Calculated properties

When a C interstitial in cubic RuSi (Pm-3m) is calculated with PBEsol + defect scattering theory (remark: not checked against measurements; may not be converged with the cell's size), the residual resistivity in the dilute limit is 15.4 μΩ cm per at.%.

We ran r2SCAN-D4//ωB97X-D3(BJ) on the addition WO2Cl2(g) + H2(g) → WH(O)(OH)Cl2(g) (remark: not checked against measurements) and found that its reaction enthalpy at 298 K is 44.8 kJ/mol.

When Ru on the Zr site in ferroelectric orthorhombic ZrO2 is calculated with r2SCAN with HSE06 band edges (remark: not converged with the cell's size; less sure for a partly filled d or f shell; a charge may not be stable; the carriers may be the host's own; the host's gap may be too narrow), the transition level above valence band (+4/+3) is 0.27 eV and the transition level below conduction band (+4/+3) is 5.23 eV.

We ran transition-state theory on r2SCAN+rVV10 on the reaction Ru(tmm)(CO)3 → Ru(CO)3* + tmm* (Ru(tmm)(CO)3 = tricarbonyl(trimethylenemethane)ruthenium) at a full inhibitor layer of 1-octanethiol (bound by OctSH → C8H17S* + ½ H2; 6.1 per nm²) on bare copper(111) (A = 1.48 nm², P = 10 Pa) (remark: not checked against measurements; from a constrained structure, not a true saddle; the final products' energy is unknown; the inhibitors move aside, over an unknown barrier; with estimated vibrations) and found that its log10 of the net rate per site in s⁻¹, ignoring competing reactions (150 °C) is -99.8, its log10 of the net rate per site in s⁻¹, ignoring competing reactions (250 °C) is -80.8 and its log10 of the net rate per site in s⁻¹, ignoring competing reactions (350 °C) is -67.9.

When a Zn atom (bonded to 4 O at 1.89 to 2.04 Å) in amorphous InGaZnO4 of low density (4.75 g/cm³) (defect-free, quenched sample 5) is calculated with DFT (r2SCAN) (remark: such values missed their lab check; a learned potential made the glass), the quadrupole coupling C_Q of ⁶⁷Zn is 20.7 MHz and the field-gradient asymmetry η is 0.78.

We ran hybrid DFT (HSE06) on a defect pair of C on the O site and F on the O site in monoclinic Ga2O3 (lowest formation energy configuration for each q) (remark: not checked against measurements) and found that its lowest principal value of the elastic dipole (positive if it expands the crystal) (charge +1, Fermi level at the valence band top) is -2.8 eV, its middle principal value of the elastic dipole (positive if it expands the crystal) (charge +1, Fermi level at the valence band top) is 12.0 eV and its highest principal value of the elastic dipole (positive if it expands the crystal) (charge +1, Fermi level at the valence band top) is 14.0 eV.

We ran r2SCAN on HSE06 geometries on a defect pair of O on the N site and a Ga vacancy in wurtzite GaN (charge +1, spin 3/2, about Cs symmetry, nucleus: O with 3 Ga at 1.91 to 1.92 Å, part of the defect, 3.57 Å from the atom with the most spin) (remark: a state with opposed spins is lower; the ground state is unsure; in a test radical the isotropic part was over 25% off the all-electron value) and found that its isotropic ¹⁷O hyperfine coupling a is -1.26 MHz and its axial ¹⁷O hyperfine coupling b (A∥ = a + 2b) is -0.99 MHz.

When Al(CH3)2BrCl(ads) + TiBr3(ads) → Ti(CH3)Br3(ads) + Al(CH3)BrCl(ads) on Al-terminated γ-TiAl(110) is calculated with optB88-vdW//rev-vdW-DF2 (remark: this method puts whole depositions too far uphill), the reaction energy (each species adsorbed separately) is -0.42 eV.

We ran RPBE on r2SCAN geometries on Cu in solid solution in cubic NiAl (Pm-3m) (rich limits from the elemental reference phases or the onset of spontaneous vacancy formation, neglecting secondary compound phases) (remark: the same calculation in r2SCAN missed its lab check; this route is in doubt) and found that its equilibrium activation energy of diffusion by Ni vacancies, from its most stable site (Ni-rich) is 4.38 eV and its equilibrium activation energy of diffusion by Ni vacancies, from its most stable site (Al-rich) is 2.42 eV.

We ran hybrid DFT (HSE06) on Hf on Mg's site in MgO (Fm-3m) (in its lowest form at each charge) (remark: the supercell may bias an open shell's anisotropy; not checked against measurements) and found that its change in formation energy at a hydrostatic volume change of -1.5% (charge +1, Fermi level at the valence band top) is 137 meV, its change in formation energy at a hydrostatic volume change of +1.5% (charge +1, Fermi level at the valence band top) is -130 meV, its change in formation energy at -2% biaxial strain in the (001) plane in the most favourable orientation (charge +1, Fermi level at the valence band top) is 296 meV, its change in formation energy at +2% biaxial strain in the (001) plane in the most favourable orientation (charge +1, Fermi level at the valence band top) is -248 meV, its change in formation energy at -1% strain under uniaxial stress along [110] in the most favourable orientation (charge +1, Fermi level at the valence band top) is 84 meV and its change in formation energy at +1% strain under uniaxial stress along [110] in the most favourable orientation (charge +1, Fermi level at the valence band top) is -32 meV.

We ran binary-encounter-Bethe (BEB) theory on Hartree-Fock orbitals with an ωB97M-V threshold on gaseous Si(SiMe3)F2 (name: difluoro(trimethylsilyl)silicon) (remark: not checked against measurements) and found that its electron-impact ionization rate coefficient (Maxwellian electrons, kT = 2 eV) is 4.9e-16 m³/s, its electron-impact ionization rate coefficient (Maxwellian electrons, kT = 3 eV) is 3.1e-15 m³/s, its electron-impact ionization rate coefficient (Maxwellian electrons, kT = 5 eV) is 1.9e-14 m³/s and its electron-impact ionization rate coefficient (Maxwellian electrons, kT = 10 eV) is 1e-13 m³/s.

We ran transition-state theory on rev-vdW-DF2//r2SCAN+rVV10 on RuO4 adsorbed on a full inhibitor layer of benzenethiol (bound by PhSH + NH2* → C6H5S* + NH3; 3.4 per nm²), less one molecule per cell, on a-Si3N4 surface bearing 4.3 NH2 groups and 4.3 NH groups per nm² (A = 1.16 nm², P = 10 Pa) (remark: not checked against measurements; one patch of a glass that a learned potential made; the slab has a lower form; with estimated vibrations) and found that its log10 of the equilibrium fractional coverage by the intact molecule, ignoring reactions (250 °C) is -8.4.

When the reaction O-H* + MoO2Cl2 → O-MoO2Cl* + HCl at a full inhibitor layer of butyl(dimethylamino)dimethylsilane (bound by SiMe2(nBu)(NMe2) + H* → SiC6H15* + C2H7N; 2.1 per nm²) on amorphous SiO2 with 4.1 OH per nm² (1.45 nm² cell, gas at 10 Pa) is calculated with transition-state theory on r2SCAN+rVV10 (remark: not checked against measurements; one patch of a glass that a learned potential made; the slab has a lower form; with estimated vibrations), the log10 of the net rate per site in s⁻¹, ignoring competing reactions (250 °C) is -4.3, the log10 of the net rate per site in s⁻¹, ignoring competing reactions (400 °C) is -3.4 and the log10 of the net rate per site in s⁻¹, ignoring competing reactions (550 °C) is -2.8.

We ran r2SCAN on r2SCAN+rVV10 geometries on a surface Mo atom (bonded to 10 Mo, and to C and O of the adsorbate; 0.1 Å above the adsorbate-free surface's top heavy atom) beside reacted CO2 (split into O (on Mo) and CO (on Mo)) on clean (110) surface of molybdenum (coverage 0.89 × 10¹⁴ cm⁻²) (remark: other products may be lower) and found that its Bader charge of Mo (ground state) is 0.32 e and its Bader charge of Mo (with the core hole, counting its charge) is -0.12 e.

We ran rev-vdW-DF2 on hydrogen loss from adsorbed SiH2I2 (SiH2I2* → SiHI2* + H*) on the Ni/Si-terminated NiSi(010) slab with bulk axes b < a < c (remark: this method missed its lab check) and found that its activation barrier from the adsorbed reactant is 0.06 eV and its energy of the transition state relative to the gas-phase reactant is -1.24 eV.

We ran transition-state theory on optB88-vdW//r2SCAN+rVV10 on the reaction Hf(NEtMe)4 → C12H31HfN4* + H* (by C-H scission; Hf(NEtMe)4 = tetrakis(ethylmethylamido)hafnium) at a full inhibitor layer of butanal (bound by butanal → C4H7O* + ½ H2; 3.8 per nm²) on bare Ru(0001) (1.57 nm² cell, gas at 10 Pa) (remark: not checked against measurements; an unconfirmed saddle; the inhibitors move aside, over an unknown barrier; with estimated vibrations) and found that its Arrhenius activation energy of the reaction from the adsorbed state (250 °C) is 1.16 eV, its log10 of the rate constant of the reaction from the adsorbed state in s⁻¹ (250 °C) is -1.5, its log10 of the reverse rate constant in s⁻¹ (250 °C) is 9.4 and its log10 of the reaction probability per collision (250 °C) is -12.9.

We ran DFT (PBEsol) on Cu_6 on Si(111):CH3, one CH3 per outermost Si atom (most favorable adsorption geometry found, cluster unreacted with the surface) (remark: the same calculation in r2SCAN+rVV10 missed its lab check; an atom lies within the surface; includes the cost of raising sunken adatoms to the surface) and found that its binding energy per atom against isolated adatoms (positive if bound) is -0.34 eV.

We ran r2SCAN-D4//ωB97X-D3(BJ) on the gas-phase dissociation ZrMe2 → ZrMe + CH3 (remark: not checked against measurements; a ground state's spin is unsure) and found that its bond dissociation energy at 0 K is 2.94 eV.

When the reaction Hf(NMe2)4 → HfC8H24N4(H)* (in which the surface's O-H bond parts, with what it took from the surface in brackets; Hf(NMe2)4 = tetrakis(dimethylamido)hafnium) at a full inhibitor layer of pyrrole (bound by pyrrole + OH* → C4H4N* + H2O; 3.3 per nm²) on a-HfO2 with a surface OH coverage of 6.7 per nm² (A = 1.19 nm², P = 10 Pa) is calculated with transition-state theory on ωB97M-V//r2SCAN+rVV10 (remark: not checked against measurements; from a constrained structure, not a true saddle; one patch of a glass that a learned potential made; the product can fall back, so it assumes a further step that takes 1 s; the top may be a constrained point on the way into the layer; with estimated vibrations), the log10 of the net rate per site in s⁻¹, ignoring competing reactions (150 °C) is -0.2, the log10 of the net rate per site in s⁻¹, ignoring competing reactions (250 °C) is -2.9 and the log10 of the net rate per site in s⁻¹, ignoring competing reactions (350 °C) is -5.8.

When cubic Ta (Im-3m) (one-dimensional strain normal to (100), laterally clamped) is calculated with DFT (r2SCAN) (remark: past the first instability in r2SCAN), the strain energy (at 21% tensile strain) is 445.2 meV/atom, the strain energy (at 24% tensile strain) is 550.6 meV/atom, the strain energy (at 27% tensile strain) is 659.8 meV/atom, the strain energy (at 30% tensile strain) is 772.0 meV/atom, the strain energy (at 33% tensile strain) is 885.1 meV/atom and the strain energy (at 36% tensile strain) is 998.7 meV/atom.

We ran PBEsol on r2SCAN geometries on a Cu interstitial in tetragonal WSi2 (I4/mmm) (remark: not checked against measurements; may not be converged with the cell's size) and found that its solution energy (against bulk Cu) is 3.44 eV.

When the second transition state in the aqueous cleavage of the Si-N bond of Si(OH)2-NH in the ring Si(OH)2NH(SiH2NH)2 (a cluster model of silicon nitride) by acid hydrolysis with H3O⁺ (3 further explicit waters, etchant at 1 mol/L, associative path; at this point: 2 H transfers) is calculated with ωB97M-V/SMD//B3LYP-D4, the Si-N Wiberg bond order (bond to the leaving group) is 0.39, the intrinsic atomic orbital charge on the central Si is 1.81 e and the intrinsic atomic orbital charge on the leaving N is -0.94 e.

When gaseous HN3 (name: hydrazoic acid) is calculated with ωB97M-V without VV10//ωB97X-D3(BJ), the dipole moment is 1.69 D and the mean static electronic polarizability is 3.79 Å³.

We ran LAK on r2SCAN geometries on an In atom (neighbours O at 2.09, 2.10, 2.16 and 2.16 Å; H at 1.91 Å; nearest metal In at 3.19 Å; 1.91 Å from the defect) at interstitial H (charge -1; as H on metal; nearest metals In at 1.9 Å, In at 1.9 Å, Ga at 2.5 Å, Ga at 2.6 Å and In at 3.2 Å) in a-InGaO (In:Ga = 2:1) (remark: such values missed their lab check, which had only other elements; a learned potential made the glass; usually not the lowest form at this charge; includes a lasting rearrangement of the glass) and found that its quadrupole coupling C_Q of ¹¹⁵In is 260 MHz and its field-gradient asymmetry η is 0.56.